Simulation summary

At the PET-MAD-S 1.6 (machine-learned potential) level, InSc3N4 (space group R-3m, rhombohedral) (+1.6% (0001) biaxial strain) shows a volume of 12 Å³/atom.
According to PET-OMat-S+D3(BJ) (machine-learned potential), MgB2Br8 (space group P-3m1, trigonal) (at p = 8 GPa) has a volume of 21 Å³/atom.
According to CHGNet 0.3.0 (machine-learned potential), SrCaCu2O4 (space group I4/mmm) (-0.5% biaxial strain in the (001) plane) has a volume of 13 Å³/atom.
At the GGA-PBE level, Sr2ZrSnO6 (space group P4/mmm) shows a volume of 14 Å³/atom.